Simulation summary

DFT-r2SCAN gives Fe₃Ir₈ intermetallic (space group C2/m) an energy cost of the most favourable interchange of two atoms of different species of 0.27 eV.